Compound; Space group; Case; Method; Remark; Work function φ [eV]
(11-20) hexagonal CaNi2Ga surface; P63/mmc, #194; 10.2 Å film; DFT-LDA; -; 3.7
(11-20) rhombohedral Ru2Ni2Cu3 surface; R3m, #160; 5.1 Å film; HSE06 hybrid DFT; doubtful: the cells may be in different spin or electronic states, so their differences needn't come from the stated change; 4.3
(001) monoclinic Pd2Au2Ag3 surface; C2/m, #12; 12.5 Å film; DFT (PBEsol); -; 4.5
rhombohedral YInSe3; R3m, #160; two-dimensional (2D) nanosheet, 2 layers; r2SCAN meta-GGA; doubtful; 3.9
(100) tetragonal ScAuAg surface; P4/nmm, #129; 8.8 Å film; optB88-vdW; -; 4.1
(010) monoclinic Ti4CuSi4 surface; C2/m, #12; 3.6 Å film; DFT-LDA; -; 3.9
(111) cubic protactinium dioxide surface; Fm-3m, #225; 12.5 Å film; r2SCAN+D4; -; 2.5
(10-10) β-HCoO2 surface; -; 4.9 Å film; DFT (PBEsol); -; 6.1